When monoclinic MoNbAs4 (space group P2/m) is calculated with PET-OMat-S (machine-learned potential), the elastic Debye temperature is 403.0 K.
We ran SevenNet-l3i5 (machine-learned potential) on tetragonal NbHf4N5 (space group I4/m) and found that its formation energy is -1.6 eV per atom.
We ran GGA-PBEsol on monoclinic Rh9Sc2La (space group C2/m) (remark: without LO-TO splitting) and found that its highest zone-center phonon frequency is 310 cm⁻¹.
We ran HSE on a neutral mercury-on-tellurium antisite (Hg_Te) (site 3 of 6) in trigonal Hg5CdTe6 (space group P3m1) (36-atom supercell) and found that its theoretical widest gap near the Fermi level is 0.334 eV and its theoretical gap between filled and empty levels is 0.000 eV.
We ran HSE on tetragonal ordered InP0.5Sb0.5 (space group I-42d) and found that its volume is 30 Å³ per atom.
When a neutral Pt interstitial in HfPtSi (space group P21/m) (36-atom cell) is calculated with r²SCAN, the density of states within about 0.4 eV of the Fermi level is 0.315 states/eV per atom.
We ran PBE0 on a neutral vacancy on the cesium sublattice (V_Cs) in cubic caesium cadmium chloride (space group Pm-3m) (40-atom supercell) and found that its theoretical gap between filled and empty levels is 0.000 eV and its largest spin moment on one atom is 0.038 μB.
When Sc5GaTe4 (space group I4/m) is calculated with DFT-LDA (remark: doubtful: it includes the strain energy of another functional's geometry), the formation energy is -1.1 eV per atom.
We ran HISS on the (111) surface of Pd3Cu (space group Pm-3m) (11.0 Å film) and found that its theoretical band gap is 0.0 eV.
We ran PBEsol+SOC on triclinic U4Si2Ge2O15N (space group P1) (remark: doubtful: the moment doesn't fit the electron count, so bands are partly filled on this k-mesh) and found that its largest spin moment on one atom is 1.505 μB and its largest orbital moment on one atom, in size is 2.095 μB.
When silver incorporated on the selenium sublattice (Ag_Se) (site 1 of 2) in ε-indium monoselenide (1/16 substitution) is calculated with HSE, the theoretical gap between filled and empty levels is 0.000 eV.
When a neutral vacancy on the silver sublattice (V_Ag) (site 1 of 3) in monoclinic Cu2Ag (space group Cm) (36-atom supercell) is calculated with DFT-LDA, the density of states within about 0.4 eV of the Fermi level is 0.294 states/eV per atom.
When the (0001) surface of Sc4Co2Au (space group R-3m) (14.2 Å film) is calculated with WC, the work function is 2.0 eV.
We ran DD-RSH-CAM on a neutral Sb-on-Bi antisite (site 2 of 4) in Bi4Sb2Se3Te6 (space group P3m1) (45-atom cell) and found that its theoretical widest gap near the Fermi level is 0.487 eV and its theoretical gap between filled and empty levels is 0.487 eV.
We ran r²SCAN on lithium incorporated on the arsenic sublattice (Li_As) in cubic Cu3AsS4 (space group P-43m) (1/8 substitution) and found that its substitution energy is -1.1 eV.
When a neutral C interstitial in CaBi (space group P4/mmm) (32-atom cell, Bi-rich) is calculated with PET-OMat-S (machine-learned potential), the formation energy is 2.6 eV.
We ran GGA-PBEsol on a (11-20) slab of rhombohedral Ni6Fe (space group R-3) (9.8 Å slab) and found that its work function is 4.7 eV.
When zirconium incorporated on the titanium sublattice (Zr_Ti) (14-fold site) in hexagonal Ga2Ti6C (space group P-62m) (1/18 substitution) is calculated with r²SCAN, the substitution energy is 0.6 eV.
We ran optPBE-vdW on orthorhombic ordered Hg0.2Zn0.8S0.2Se0.8 (space group F222) and found that its volume is 25 Å³ per atom.
We ran DFT-LDA on cubic nickel diantimonide (space group Pa-3) and found that its theoretical band gap is 0.0 eV.
When tetragonal U2PN2 (space group I4/mmm) is calculated with PBEsol+SOC (remark: doubtful), the net magnetic moment is 0.3 μB per atom.
We ran GGA-PBEsol on a neutral vacancy on the oxygen sublattice (V_O) (next to 3 Ge and 1 Mg) in trigonal ordered Mg2Sn1.5Ge1.5O8 (space group P3m1) (vs. pure elements, 26 atoms/cell) and found that its formation energy is 5.0 eV.
We ran r²SCAN on tetragonal La4SrSe5 (space group I4/mmm) and found that its volume is 29 Å³ per atom.
We ran HSE on H substituting for O in LiNbO3-type MgTiO3 (space group R3c) (1 in 24) and found that its substitution energy is 4.8 eV.